DFT results

a free-standing (001) film of 6 cation layers cut from tetragonal (P42/nmc) ZrO2 (indexed on a 3.6 × 3.6 × 5.2 Å cell, at +1.5% biaxial strain, bare) was studied in r²SCAN+rVV10 (remark: the same calculation in HSE06 missed its lab check; it may have no barrier to the lower form; only metastable; the k-mesh can miss a band edge), where its ionization energy from the bulk VBM averaged over both surfaces equals 7.85 eV.
Within r²SCAN+rVV10, a free-standing Hf0.5Zr0.5O2 slab (parent phase: polar orthorhombic Pca21, orientation: (110), cation layers: 8) (clean 1×2 slab, polar axis along c, alternating Hf/Zr layers) (remark: the same calculation in HSE06 missed its lab check; the k-mesh can miss a band edge) is found to have an ionization energy from the bulk VBM averaged over both surfaces of 6.16 eV.
a free-standing HfO2 slab (parent phase: polar orthorhombic Pca21, orientation: (010), cation layers: 4) (polar c axis, coverage of 2 H2O per 26 Å² on each face) was studied in HSE06 on r²SCAN+rVV10 geometries (remark: not checked against measurements; sensitive to the arrangement of H; the k-mesh can miss a band edge), where its VBM depth below the mean vacuum level of the two faces equals 8.10 eV, its Eea averaged over the two sides equals 1.83 eV and its calculated VBM–CBM gap (counting any surface states) equals 6.27 eV.
Within one-shot HSE06 on r²SCAN+rVV10 orbitals and geometries, a theta-Al2O3 (001) slab model (space group C2/m, 3 cation layers, no substrate) (clean slab, indexed to a 11.8 × 2.9 × 5.6 Å bulk cell) (remark: this method missed its lab check; the k-mesh can miss a band edge) is found to have an IE from the bulk valence band edge (higher-E_vac face) of 9.20 eV and an ionization energy from the bulk VBM at the surface with the lower vacuum level of 8.56 eV.